[r²SCAN+rVV10 shifted to the HSE06 gap] C9H9N5O in No. 2: refractive index at 589 nm in a direction 28° from the b axis = 1.56, refractive index at 589 nm for light polarized at 18° to a = 2.03, refractive index at 589 nm at 28° to the c axis = 2.70
[r²SCAN] Ta4Mo3Cr in No. 123: reflectance dip wavelength = 530 nm, reflectivity at the bottom of the spectral dip = 50 %
[r²SCAN] V6MoFe in Cmmm: paramagnetic Curie–Weiss temperature = -622 K
[r²SCAN+rVV10] AuGaBi3 in No. 46: V/N = 28 A^3/atom
[r²SCAN+U] Na2ZnCoF6 in No. 14: ⟨μ_spin(Co)⟩ including induced moments = 3 μ_B
[r²SCAN] Pd3In2Ga2 in Immm: average Bader volume of Pd = 18.6 Å3, average Bader volume of In = 18.4 Å3, average Bader volume of Ga = 15.4 Å3
[r²SCAN] Ta2Nb in No. 139: L* (CIELAB colour) = 71, CIELAB a* = 6, colour coordinate b* = -4, C*ab = 7
[r²SCAN shifted to the HSE06 gap] K2InCl5·H2O in No. 62: RI (long-wavelength limit) = 1.64, optical dielectric constant = 2.69, n at 589 nm = 1.66, Δn(λ → ∞) = 0.031, optical anisotropy Δn (589 nm) = 0.032, Abbe number (νd) = 43
[r²SCAN] Cr2RuIr9 in No. 123: chromium electric field gradient (Vzz) = -0.08 ×10²¹ V/m², (Vxx − Vyy)/Vzz at the Cr site = 0.00, magnitude of e²qQ/h at the Cr site = 0.295 MHz, maximum chromium nuclear quadrupole resonance (NQR) frequency = 0.147 MHz, ruthenium electric field gradient (Vzz) = -0.43 ×10²¹ V/m², (Vxx − Vyy)/Vzz at the Ru site = 0.00
[r²SCAN] Y2IrAuGa4 in Amm2: closest Ga–Ga contact distance = 2.56 Å, minimum Ir–Ga interatomic distance = 2.61 Å, minimum Au–Ga interatomic distance = 2.67 Å, minimum Y–Ir interatomic distance = 2.93 Å, minimum Y–Au interatomic distance = 2.96 Å
[r²SCAN+rVV10] C10H14Cl6S2Sb2 in No. 14: occupation n_5s per Sb atom = 1.9, DOS-weighted average of E − E_VBM over occupied Sb 5s states = -7.26 eV, occupation n_5p per Sb atom = 2.0, occupation n_2p per C atom = 3.1, occupation n_1s per H atom = 0.7, DOS-weighted average of E − E_VBM over occupied H 1s states = -5.12 eV
[r²SCAN+rVV10] SbSBr in No. 62: shear modulus = 13.2 GPa, modulus of elasticity = 33.4 GPa, Poisson's ratio ν = 0.27, density = 4.83 g cm⁻³, hydrostatic bulk modulus = 22.7 GPa, universal anisotropic index = 0.88 [observed: density 4.94 g/cm³ (298 K, X-ray)]
[r²SCAN] Ni2CuSb in No. 139: average Bader volume of Ni = 11.6 Å3, average Bader volume of Cu = 11.3 Å3, average Bader volume of Sb = 17.4 Å3
[r²SCAN] PtAg6Au in No. 123: bare Drude plasma energy = 6.72 eV, lowest bare plasma energy over all polarisations = 6.65 eV, negative of the ratio of the real to the imaginary part of the permittivity at 633 nm = 1.5, total solar absorptance of an opaque surface = 23 %, light transmittance τv of a 10 nm layer = 42 %, hyperbolic bandwidth = 0.00 eV
[r²SCAN] LaNiZn in No. 12: average Bader volume of La = 22.8 Å3, average Bader volume of Ni = 18.0 Å3, average Bader volume of Zn = 18.9 Å3
[r²SCAN] Sr5In4Ga in P4/mmm: V/N = 33 A^3/atom